Computed values

According to ωB97M-V/SMD//B3LYP-D4, the intermediate in the aqueous cleavage of the Si-O bond of SiH3-OH by water (3 further explicit waters, in pure water, associative path; at this point: adduct) has a Si(central)–O(leaving) Wiberg index of 0.48, an intrinsic atomic orbital partial charge on the central silicon atom of 1.02 e and a partial charge on the leaving oxygen from intrinsic atomic orbital analysis of -0.92 e.

According to HSE06-D3(BJ)//r²SCAN+rVV10 with a ωB97M-V cluster correction, the reaction O-In(NMe2)2* + NH3 → O-In(NH2)(NMe2)* + HNMe2 (co-reactant's ligand exchange; following O-H* + In(NMe2)3 → O-In(NMe2)2* + HNMe2; the grafted In is bonded to one O and one OH of the surface) on α-cristobalite SiO2(101) with 4.9 single silanols per nm² (1.63 nm² cell) (remark: r2SCAN+rVV10 missed its lab check on barriers; a barrierless path may exist; a higher saddle may lie on the way; a lower path may exist; the saddle covers only a later part of the step; the starting surface has a lower form) has an activation energy from the adsorbed state of 0.43 eV and an energy of the transition state with respect to the infinitely separated reactants of -0.44 eV.

According to PBEsol on rescaled r²SCAN geometries, a freestanding 1.16 nm thick membrane with (0001) surface orientation, made of hexagonal Ti in P63/mmc, #194 (5-monolayer film, J ∥ [11-20], 300 K) (remark: not checked against measurements; functionals differ widely on its moments) has a Sharvin conductance per width G_Sh/W at a Fermi-level offset of -0.2 eV of 14.9 G₀/nm, a Sharvin conductance per width G_Sh/W at a Fermi-level offset of -0.1 eV of 14.5 G₀/nm, a Sharvin conductance per width G_Sh/W at a Fermi-level offset of +0.1 eV of 15.8 G₀/nm and a Sharvin conductance per width G_Sh/W at a Fermi-level offset of +0.2 eV of 15.5 G₀/nm.

At the r²SCAN with a full core hole level, an O atom (neighbours Ga at 1.84 Å (which has 4 O), Ga at 1.86 Å (4 O), Ga at 2.05 Å (5 O), In at 2.50 Å (7 O)) in amorphous In-Ga-Zn oxide (In:Ga:Zn = 1:4:1) (defect-free, quenched sample 5, 1 eV broadening, energy scale calibrated to ZnO's measured peak) (remark: such values missed their lab check; a learned potential made the glass) shows a leading-edge position of the O K-edge XAS at σ_abs = 0.25 Mb of 533.15 eV, an O K-edge XAS centroid (528–548 eV) of 538.86 eV, an O K-edge XAS peak position (1st of 2 peaks) of 535.1 eV and an O K-edge NEXAFS peak energy (2nd peak out of 2) of 540.1 eV.